Computed values

the Sc8C2O (110) surface (C2/m, No. 12) (16.8 Å film) was studied in DFT-HSE06 (remark: doubtful: it includes the strain energy of another functional's geometry), where its surface energy equals 1.42 J/m2. Within DFT-r2SCAN, the Ga_Mg× defect in MgGa2SnO6 (magnesium gallium tin oxide) (P-3m1, No. 164) (40-atom cell, from the pure elements) is found to have a defect formation energy of 1.87 eV. A (001)-oriented film of intermetallic PtCu2 (about 11 Å thick, with Ni for the outermost Cu) was studied in DFT-r2SCAN, where its density of states within about 0.2 eV of the Fermi level equals 0.694 states/eV per atom, its spin polarisation near the Fermi level equals -47.55 % and its largest spin moment on one atom equals 1.073 μB. Within MS0, Mg2Zn3STe4 (R3m, No. 160) is found to have a hole mass (harmonic mean over directions) of 0.295 m_e. The (110) surface of Sc4ZrRu5 (P4/mmm) (4.5 Å film) was studied in DFT (LDA), where its density of states within about 0.2 eV of the Fermi level equals 1.014 states/eV per atom. Within MS-B86bl, intermetallic Ru2Co (P-3m1, No. 164) is found to have a density of states within about 0.2 eV of the Fermi level of 1.251 states/eV per atom, a mean Fermi velocity of 4.112 10⁵ m/s, a spin polarisation near the Fermi level of -18.10 % and a largest spin moment on one atom of 1.691 μB. Within DFT-HSE06, a (11-20)-oriented film of intermetallic YNi2Ga (about 12 Å thick (on the ordered crystal's own axes), with Al for the outermost Ga) is found to have a calculated band gap of 0.00 eV. The (010) surface of Cs2PbSn2Te4 (cesium lead tin telluride) (C2/m, No. 12) (8.8 Å film) was studied in optPBE-vdW, where its calculated smallest direct gap equals 1.027 eV. The (010) surface of VNiGe (vanadium nickel germanide) (P2_1/m, No. 11) (12.1 Å film) was studied in DFT-r2SCAN, where its mean distance to the nearest neighbour equals 2.381 Å, its distance between the film's outermost nuclei equals 10.37 Å and its shortest distance between two atoms equals 2.331 Å. LaCu2P2 (lanthanum copper phosphide) (I4/mmm, No. 139) was studied in PET-MAD-S 1.6 (machine-learned potential), where its shear modulus (Hill average) equals 43.41 GPa, its Young's modulus (Hill average) equals 111.8 GPa, its elastic constant C11 equals 200.3 GPa, its elastic constant C12 equals 42.04 GPa, its elastic constant C13 equals 63.14 GPa and its elastic constant C33 equals 93.90 GPa. A neutral P vacancy (next to 3 Ru and 6 Y) in YRuP (P-62m) (27-atom cell) was studied in DFT-r2SCAN, where its density of states within about 0.4 eV of the Fermi level equals 0.445 states/eV per atom. Within DFT-r2SCAN, Cd substituting for Al in Ti3AlC (R-3m) (1 in 7) is found to have a lattice constant a of 5.904 Å, a lattice constant c of 7.228 Å, a mean distance from the doped site to its 12 nearest neighbours of 2.998 Å and a change in volume per atom of 0.522 %.